Simulation summary

Formula; Functional; Valence offset (film less substrate) [eV]; Conduction offset (film less substrate) [eV]
cubic CdSe (110)/cubic BaSnO₃ (110) junction, coincidence cell 4; r2SCAN+rVV10 with HSE06 band edges; 1.27; 0.0806
Immm Na2PtO2(001) on Cmc21 Cs2Se3(010), fit 3; r2SCAN+rVV10 with HSE06 band edges; 0.351; 1.90
R-3c Ga2O3(01-12) on Fm-3m LiBr(110); r2SCAN+rVV10 with HSE06 band edges; -0.945; -2.44
tetragonal CaHI (001)/cubic PbSe (100) junction; r2SCAN+rVV10 with HSE06 band edges; -2.09; 1.51